DFT results

Ru2Ir9Co (P4/mmm), at 3 GPa; r2SCAN; net magnetization 0.18 μB/atom
Ag<sub>2</sub>FeCuP<sub>2</sub>O<sub>8</sub> (P-4, tetragonal), +3% strain applied along the [001] axis; HSE06 (remark: doubtful: it relaxed to a cell whose proportions differ from the given one's by over 8%); maximum spin magnetic moment on a single atom 3.537 μ_B; elastic strain energy 0.721 meV atom⁻¹; σ<sub>uniaxial</sub> (tensile > 0) 0.540 GPa
ScFeCo (Imma, orthorhombic); GAM; average DOS within approximately ±0.2 eV of the Fermi level 0.748 states/eV per atom; spin polarisation of the electronic states near the Fermi level -43.46 %; maximum spin magnetic moment on a single atom 2.579 μ_B
SrCF (C2/m); LDA+SOC; calculated band-gap energy 3.41 eV
WPt<sub>4</sub>Ir<sub>3</sub> (I4/mmm, tetragonal); PET-OMat-S (machine-learned potential); C<sub>44</sub> 152.3 GPa; Poisson's ratio (Hill) 0.320; longitudinal wave speed c<sub>L</sub> in a polycrystal 4.568 km s⁻¹; transverse wave speed c<sub>T</sub> in a polycrystalline solid 2.349 km s⁻¹; elastic-constant Debye temperature T<sub>D</sub> 316.1 K
Ti<sub>4</sub>CrMoCo<sub>2</sub> (P4/mmm, tetragonal); PBEsol; bulk modulus 185 GPa
Ta<sub>8</sub>Ru<sub>3</sub>Zn (P4/mmm, tetragonal), under an applied pressure of 8 GPa; PBEsol; volume per atom 15.7 Å^3/atom
PbNi<sub>2</sub>Cl<sub>6</sub> (P-31m, trigonal); TASK; harmonic mean of the directional hole effective masses 1.784 m_0; maximum spin magnetic moment on a single atom 1.654 μ_B